Computed values

Formula  Symmetry  System  Functional  Isotropic ¹⁴N hfcc [MHz]  Axial part b of the ¹⁴N hyperfine interaction (A∥ = a_iso + 2b) [MHz]  e²Qq/h (¹⁴N) [MHz]  Atomic spin population (Voronoi partitioning) [electrons]
β-Si3N4  P63/m  interstitial Ta, charge 0, spin 1/2, about S6 symmetry, nucleus: N with 3 Si at 1.72 to 1.74 Å, 3.34 Å from the atom with the most spin, mean of 6 alike  DD-PBE0 on HSE06 geometries  2.76  0.57  -2.34  0.021